Simulation summary

reaction Ru(dmpd)2* → Ru(dmpd)* + dmpd* on Ru(0001), dmpd: 2,4-dimethylpentadienyl by harmonic transition-state theory on rev-vdW-DF2 (remark: this method missed its lab check on barriers; the path may rise further; only an estimate, as no saddle converged) => log10 of the forward rate constant in s⁻¹ (200 °C) 9.8, log10 of the forward rate constant in s⁻¹ (300 °C) 10.3, log10 of the forward rate constant in s⁻¹ (400 °C) 10.5, log10 of the backward rate constant in s⁻¹ (300 °C, per site at unit coverages) -16.9, log10 of the reaction probability per collision from the gas (300 °C) 0.0
dissociation of adsorbed HCOOH into adsorbed HCOO and H on the Ir(111) surface precovered with 1.9 MeCp ligands per nm², cell cross-section 1.61 nm^2 by harmonic transition-state theory on RPBE//rev-vdW-DF2 (remark: the reactant is unbound in this method, so this means little) => log10 of the forward rate constant in s⁻¹ (200 °C) 12.7, log10 of the forward rate constant in s⁻¹ (300 °C) 12.7, log10 of the forward rate constant in s⁻¹ (400 °C) 12.7
the reaction chd* → cyclo[CH2CHCHCHCHCH]* + H* on Mo(110) precovered with 3.6 PF3 per nm², 1.12 nm² cell, chd: 1,3-cyclohexadiene by harmonic transition-state theory on optB88-vdW//rev-vdW-DF2 (remark: the same calculation in rev-vdW-DF2 missed its lab check on clean surfaces' barriers; may be too fast, as any rise to the separated fragments isn't counted) => log10 of the forward rate constant in s⁻¹ (200 °C) 11.9, log10 of the forward rate constant in s⁻¹ (300 °C) 12.2, log10 of the forward rate constant in s⁻¹ (400 °C) 12.4
elementary step CH3CH2I* ⟶ C2H5* + I* on a Rh(111) surface precovered with hexafluoroacetylacetonate at 1.3 nm⁻², 1.57 nm² cell, hfac: hexafluoroacetylacetonate by harmonic transition-state theory on optB88-vdW//rev-vdW-DF2 (remark: the same calculation in rev-vdW-DF2 missed its lab check on clean surfaces' barriers; further bonds break past the saddle) => log10 of the forward rate constant in s⁻¹ (200 °C) 10.5, log10 of the forward rate constant in s⁻¹ (300 °C) 10.9, log10 of the forward rate constant in s⁻¹ (400 °C) 11.2, log10 of the backward rate constant in s⁻¹ (300 °C, per site at unit coverages) 0.3